crystal & space group & case & functional & remark & result & experimental value \\
\hline
ordered K$_{0.4}$Na$_{0.6}$Br & C2/m & - & r²SCAN & - & theoretical smallest direct gap 4.703 eV & - \\
ordered Mg$_{0.25}$Hg$_{0.5}$Zn$_{0.25}$Te & P$\bar{4}$m2 & +1% uniaxial strain along [001], other dimensions held & WC & - & theoretical smallest direct gap 0.407 eV & - \\
C$_{3}$H$_{6}$MoN$_{2}$O$_{6}$ & P2$_{1}$/m & - & DD-RSH-CAM & - & theoretical smallest direct gap 6.019 eV & - \\
La$_{2}$AgAs$_{2}$O & C2/m & - & PBEsol & doubtful: the gap is so narrow that the bands may be crossed or inverted & theoretical smallest direct gap 0.046 eV & - \\
AlB$_{5}$N$_{6}$ & P3m1 & -3.6% biaxial strain in the (10-10) plane, other dimensions held & GW (G0W0@PBE) & - & theoretical smallest direct gap 6.548 eV & - \\
Ge$_{2}$SnSi$_{3}$C$_{6}$ & P1 & - & HSE06 & - & theoretical smallest direct gap 1.987 eV & - \\
YAlGeO$_{5}$ & Pbam & +4.5% biaxial strain in the (010) plane & HSE06 & - & theoretical smallest direct gap 5.542 eV & - \\
ordered Cs$_{1.5}$Rb$_{1.5}$Bi & P3m1 & -0.8% biaxial strain in the (0001) plane & HSE06 & - & theoretical smallest direct gap 0.477 eV; energy relative to the unstrained cell 0.037 meV/atom; mean in-plane stress, positive in tension -0.186 GPa & - \\
ordered Ta$_{0.5}$Nb$_{0.5}$I$_{3}$Br & C2 & -1.5% uniaxial strain along [010] & SG4 & doubtful: the gap is so narrow that the bands may be crossed or inverted & theoretical smallest direct gap 0.163 eV & - \\
ordered NaAuSe$_{0.5}$S$_{2.5}$ & C2 & - & TPSS & - & theoretical smallest direct gap 1.892 eV & - \\
Ga$_{5}$AlAs$_{4}$Sb$_{2}$ & P3m1 & +1.2% biaxial strain in the (0001) plane & HSE06 & - & theoretical smallest direct gap 0.241 eV & - \\
ordered YSc$_{0.5}$Al$_{0.5}$N$_{2}$ & Pmm2 & - & HSEsol & - & theoretical smallest direct gap 1.326 eV & - \\
chalcopyrite ZGP & - & -1.5% biaxial strain in the (110) plane, other dimensions held & r²SCAN & - & theoretical smallest direct gap 1.454 eV & unstrained ZnGeP2 (I-42d): smallest direct gap 2.39 eV (300 K, reflectance spectra) \\
Cs$_{2}$Sn$_{2}$O$_{5}$ & C2/m & - & LDA & - & theoretical smallest direct gap 1.379 eV & - \\
MgTiIrGa & F$\bar{4}$3m & - & HLE16 & - & theoretical smallest direct gap 1.125 eV & - \\
MgBeZn4S6 & Cm & +1% uniaxial strain along [100] & HSE06 & - & theoretical smallest direct gap 3.823 eV; hole mass (harmonic mean over directions) 0.602 m_e; energy relative to the unstrained cell 0.506 meV/atom; uniaxial stress, positive in tension 0.923 GPa & - \\
CdZnAsH & R$\bar{3}$m & - & AM05 & doubtful: the gap is so narrow that the bands may be crossed or inverted & theoretical smallest direct gap 1.083 eV & - \\
2H-copper(I) aluminate & - & +2.4% uniaxial strain along [11-20] & PBEsol & - & theoretical smallest direct gap 2.510 eV & - \\
Mg2Sn2STe3 & P4mm & - & HSE06 & - & theoretical smallest direct gap 0.427 eV; median energy of the optical transitions 2.092 eV & - \\
tetragonal perovskite potassium niobium oxide & - & +1.8% shear strain between [110] and [001] & r²SCAN0 & - & theoretical smallest direct gap 5.430 eV & - \\
C$_{6}$H$_{7}$FO$_{3}$ & P1 & - & rVV10 & - & theoretical smallest direct gap 4.799 eV & - \\
CH7Ga3O & P-1 & - & HSE06+D3(BJ) & - & theoretical smallest direct gap 3.760 eV & - \\
ordered Rb$_{1.5}$Na$_{0.5}$S & P$\bar{4}$m2 & - & PBEsol0 & - & theoretical smallest direct gap 3.542 eV & - \\
tetragonal B2 Ge1 N4 Zn1 & I-42m, tetragonal & - & r²SCAN & - & theoretical smallest direct gap 3.693 eV & - \\